DFT results

Compound  Space group  Case  Theory  Trapping energy E_trap [eV]  Level position above the VBM [eV]  Distortion energy E_dist [eV]
Ba2DySbO6  Fm-3m  small hole polaron  r2SCAN  0.37  1.51  1.14
CaSiN2  Pbca  self-trapped hole  r2SCAN  0.26  0.74  0.48